{"compound": "In2O5P", "space_group": "No. 2", "system": "-0.5% biaxial strain in the (001) plane", "method": "DFT-PBE", "remark": "doubtful", "directionally averaged hole effective mass (harmonic mean) [m_e]": 2.140}
{"compound": "Ge2In2O5", "space_group": "No. 164", "method": "DFT-PBE", "remark": "doubtful: the gap is so narrow that the bands may be inverted", "directionally averaged hole effective mass (harmonic mean) [m_e]": 1.214}
{"compound": "CsBrF", "space_group": "I4/mmm", "system": "-1.5% biaxial strain in the (001) plane", "method": "DFT-PBEsol", "remark": "doubtful", "directionally averaged hole effective mass (harmonic mean) [m_e]": 2.543}
{"compound": "CdGa3InMgO8", "space_group": "No. 160", "method": "DFT-PBEsol", "remark": "doubtful", "directionally averaged hole effective mass (harmonic mean) [m_e]": 3.485}